Simulation summary

| compound | symmetry | system | method | result | observed |
|---|---|---|---|---|---|
| SnSiO4 | Pc | - | PBE0 | calculated widest band gap in the vicinity of the Fermi level 5.760 eV; calculated highest occupied to lowest unoccupied eigenvalue gap 5.760 eV | - |
| WMo₃Se₈ | Pmm2 | niobium incorporated on the molybdenum sublattice (Nb_Mo) (site 1 of 3), 1/6 substitution | rev-vdW-DF2 | energy of substitution -0.48 eV | - |
| EuIn2Bi2 | P-3m1 | (10-10) surface, 13.9 Å film | r2SCAN | max. atomic spin moment m_s 6.924 μ_B | - |
| TiO₂ | Pnma | (010)-oriented surface, slab thickness = 3.7 Å | RPBE+U | electron affinity (EA) 3.40 eV | TiO2 (phase not stated): electron affinity = 4.1 eV |